Task: estimate the r²SCAN+rVV10 with HSE06 band edges result for oxygen on the tellurium site in pyrite-type magnesium ditelluride [Pa-3] (at the chemical potential limit most favorable to the defect).
Answer: defect formation energy with E$_F$ halfway between the VBM and CBM 2.65 eV

Task: estimate the DFT-HSE06 result for a nitrogen–hydrogen defect pair (N$_{\mathrm{i}}$–H$_{\mathrm{i}}$) in wurtzite aluminium nitride [P6$_3$mc].
Answer: pair binding energy (positive if bound) for (H$_{\mathrm{i}}$–N$_{\mathrm{i}}$)$^{2+}$ from H$_{\mathrm{i}}^{1+}$ + N$_{\mathrm{i}}^{1+}$ -0.26 eV, pair binding energy (positive if bound) for (H$_{\mathrm{i}}$–N$_{\mathrm{i}}$)$^{1+}$ from H$_{\mathrm{i}}^{1+}$ + N$_{\mathrm{i}}^{0}$ 1.54 eV, pair binding energy (positive if bound) for (H$_{\mathrm{i}}$–N$_{\mathrm{i}}$)$^{0}$ from H$_{\mathrm{i}}^{1+}$ + N$_{\mathrm{i}}^{1-}$ 2.34 eV and pair binding energy (positive if bound) for (H$_{\mathrm{i}}$–N$_{\mathrm{i}}$)$^{2-}$ from H$_{\mathrm{i}}^{1-}$ + N$_{\mathrm{i}}^{1-}$ -0.03 eV